First-principles data

NbOI2 (C2); G0W0@r2SCAN (with r2SCAN's spin-orbit coupling added); calculated spin-orbit-corrected G0W0 minimum direct gap 1.91 eV; calculated G₀W₀+SOC gap difference E_g(direct) − E_g(fundamental) 0.08 eV